First-principles data

crystal & system & functional & remark & solute segregation energy at the fracture surface, lowest-energy site of both surfaces, relative to a substitutional site in bulk Mo (negative means attraction to the surface) [eV] \\
\hline
Br segregated at the Σ5 (310)[001] symmetric tilt grain boundary in bcc Mo & 0.78 nm² per solute atom & DFT (r2SCAN) & not checked against measurements & -6.66 \\